monoclinic Cs3KAg2As2 [Pm]; HSE; mean As–neighbor distance (2 nearest neighbors) 2.549 Å
triclinic Cu2Sn2As2PSb [P1]; r²SCAN; mean As–neighbor distance (2 nearest neighbors) 2.369 Å
orthorhombic Fr2Sb2As [Fmmm]; HSE; mean As–neighbor distance (2 nearest neighbors) 2.577 Å
monoclinic BaAs2P [C2/m]; HSE; mean As–neighbor distance (2 nearest neighbors) 2.372 Å
BaSbAsP [C2]; r²SCAN; mean As–neighbor distance (2 nearest neighbors) 2.501 Å; mean P–neighbor distance (2 nearest neighbors) 2.440 Å
monoclinic Rb2AsSnH [P21/m]; HSE; mean As–neighbor distance (2 nearest neighbors) 2.705 Å
triclinic Hf4Ni2AsP [P-1]; r²SCAN; mean As–neighbor distance (2 nearest neighbors) 2.378 Å